amorphous InGaZnO₄ cooled from the melt at 270 K/ps, O atom (bonded to 1 Ga and 2 Zn; 3.19 Å from the defect) at an O vacancy (charge 0; the missing O was bonded to 2 In and 2 Zn; nearest metals In at 1.4 Å, Zn at 2.0 Å, Zn at 2.0 Å, Zn at 3.3 Å and Ga at 3.3 Å) by LAK on r²SCAN geometries (remark: such values missed their lab check; a learned potential made the glass; the structure isn't a minimum in HSE06; includes a lasting rearrangement of the glass) → C_Q (e²qQ/h) of ¹⁷O 5.25 MHz